Calculated properties

r2SCAN+rVV10 run on trigonal HgBiAs (space group P3m1) finished: formation energy = 0.1 eV/atom
r2SCAN+rVV10 run on rhombohedral Cu₅S₄ (space group R3m) finished: volume = 16 Å³/atom
band alignment in G0W0 (on r2SCAN's bands) run on orthorhombic SrCdGeS₄ (space group Ama2), (1 1 0) face finished: ionisation energy by G0W0 = 7.44 eV, electron affinity by G0W0 = 3.50 eV
r²SCAN run on gamma-brass Au₅Zn₈, (1 0 0) face finished: surface energy = 0.9 J/m2
r²SCAN run on monoclinic ZnZr₆N₃ (space group P2₁/m) finished: volume = 16 Å³/atom
a search for surface states (r2SCAN+rVV10) run on rhombohedral CdAlSbTe (space group R3m) finished: theoretical reach of empty surface states into the gap = 0.07 eV, theoretical reach of filled surface states into the gap = 0.00 eV, theoretical part of the gap that surface states fill = 0.07 eV
r²SCAN run on Ga3SiCN3 (space group Pm) (remark: no self-trapped carrier was found) finished: hole self-trapping energy = 0.00 eV
r²SCAN run on cubic Zr₃TiO (space group Pm3̄m) finished: theoretical band gap = 0.0 eV
r2SCAN+rVV10 run on cubic Cs₂NaAsBr₆ (space group Fm3̄m) finished: density = 4.22 g/cm³, energy above competing phases = 25 meV/atom, cohesive energy = 2.87 eV/atom
r²SCAN run on G-phase Zr₆Ni₇Al₁₆ (remark: −3.08 eV on another face) finished: adsorption energy of CO by r2SCAN = -3.30 eV
r²SCAN run on orthorhombic MnNi₅ (space group Cmmm) finished: shear modulus = 100 GPa, Young's modulus = 257 GPa
r2SCAN+rVV10 run on tetragonal CdZnSe₂ (space group P4̄m2) finished: formation energy = -0.8 eV/atom
r2SCAN+rVV10 run on Cd3Se2S (space group Cc), interstitial Cu finished: volume that one added Cu atom takes up = 17.4 Å³, change of the cell's net moment with one Cu atom added = 0.00 μB
HSE06 run on orthorhombic ZnMnGeO₄ (space group Pnma) finished: theoretical least direct gap = 2.87 eV, density = 5.18 g/cm³, energy above competing phases = 30 meV/atom
HSE06+D3 run on HgGa4As4Se (space group R3m) finished: net magnetic moment = 0.0 μB/atom
PBEsol run on hexagonal CaAg₂Zn₃ (space group P6/mmm) finished: density = 6.96 g/cm³, energy above competing phases = -6 meV/atom, states at Fermi level = 0.42 per eV per atom
r²SCAN run on orthorhombic SmPtGe₂ (space group Immm) (remark: 4f moments left out) finished: net magnetic moment = 0.0 μB/atom
r²SCAN run on K3Nd(PO4)2 (space group P21/m) finished: electronic permittivity by r2SCAN = 2.72
r²SCAN run on trigonal Hf₂TaC₃ (space group P3̄m1) finished: shear modulus = 217 GPa, Young's modulus = 516 GPa
r²SCAN run on 6H-perovskite Ba₃ZnRu₂O₉ finished: formation energy = -2.1 eV/atom
r2SCAN+rVV10 run on triclinic HfZr₃O₈ (space group P1̄) finished: volume = 12 Å³/atom
r2SCAN+U run on Ca3ZnV4(PO4)8 (space group C2/m) finished: formation energy = -2.7 eV/atom
r²SCAN run on orthorhombic BaCa₂Al₂Si₂ (space group Immm), (0 0 1) face finished: surface energy = 0.6 J/m2
r2SCAN+rVV10 run on MgAl2O4 spinel (space group Fd-3m) finished: electrons' distance to the next band at their edge = 2.84 eV, holes' least distance to the next band, among the states near their edge = 0.00 eV, hole mass in the lightest direction = 3.76 mₑ, hole mass in the heaviest direction = 3.76 mₑ, distance from the holes' edge to the other spin's = 0.00 eV, holes' distance to the next band at their edge = 0.07 eV
derived from HSE06, and from the study of doping limits (r2SCAN+rVV10, against HSE06's band edges) run on Cd3ZnSe4 (space group P-43m) finished: span between the two doping limits = 2.58 eV
r²SCAN run on LiZn2Ga (space group Pmmn) finished: formation energy = -0.2 eV/atom
HSE06 run on rhombohedral PbNb₂O₆ (space group R3m) finished: theoretical band gap = 4.0 eV
r²SCAN run on CuHg2InSe4 (space group I-42m) finished: formation energy = -0.4 eV/atom
r2SCAN+rVV10 run on orthorhombic Y₂Zn₃ (space group Immm) finished: volume = 21 Å³/atom
an optimally tuned hybrid (PBE-based, with a spin-orbit correction) run on tetragonal Ag₂SiP₂ (space group I4̄2d) finished: theoretical excess of the least direct gap over the band gap, by the optimally tuned hybrid = 0.02 eV
r²SCAN run on cubic Ba₂SrTeO₆ (space group Fm3̄m), (1 1 1) face finished: surface energy = 1.1 J/m2
r²SCAN run on NbPt3 (space group P21/m), (100) surface finished: surface energy = 2.0 J/m2